Calculated properties

InGaZnO$_4$ (amorphous, quench rate = 270 K/ps), O atom (of a hydroxyl; neighbours Zn at 2.08 Å (which has 5 O), Zn at 2.11 Å (4 O), In at 2.19 Å (5 O); H at 0.975 Å; 0.98 Å from the defect) at interstitial H (charge +1; as a hydroxyl; nearest metals Zn at 2.5 Å, Zn at 2.5 Å, In at 2.7 Å, Ga at 3.0 Å and Ga at 3.0 Å), broadened by 1 eV, energy scale aligned to the experimental peak of ZnO / r²SCAN with a full core hole (remark: such values missed their lab check; a learned potential made the glass) / leading-edge position of the O K-edge XAS at σ$_{abs}$ = 0.25 Mb: 533.74 eV / spectral centroid E$_c$ of the oxygen K-edge absorption in the range 528 to 548 eV: 539.19 eV / photon energy of the 1st of 3 absorption maxima at the oxygen K edge: 536.1 eV / E$_{peak}$ (O K-edge XAS, 2nd of 3 peaks): 539.3 eV / energy position of peak 3 of 3 in the O K-edge absorption spectrum: 542.3 eV